Simulation summary

HSE06 gives a Ga vacancy with added H near the interface of amorphous SiO2 on amorphous InGaZnO4 (model 2) (2.4 Å into the a-InGaZnO₄ from interface 1) (remark: one site in one model; includes a wider rearrangement of the stack; binding against interstitial H probably comes from the glass's unlike sites, not an attraction; not checked against measurements) a binding energy (positive if bound) relative to interstitial H 5.0 Å into the amorphous InGaZnO4 (Fermi level at mid-gap of amorphous InGaZnO4) of 0.36 eV.